DFT results

crystal & system & method & ΔZPE (adsorbed reactants → transition state) [eV] & zero-point correction to E_TS − E(separated reactants) [eV] & zero-point energy correction to the adsorption energy before reaction [eV] & reaction zero-point energy change ΔZPE (infinitely separated reactants to infinitely separated products) [eV] \\
\hline
α-quartz SiO2(0001) with 9.7 geminal silanols per nm² & reaction O-H* + WF6 → O-WF5* + HF (first ligand exchange), 1.44 nm² surface cell & r2SCAN+rVV10 & -0.04 & -0.03 & 0.01 & -0.08 \\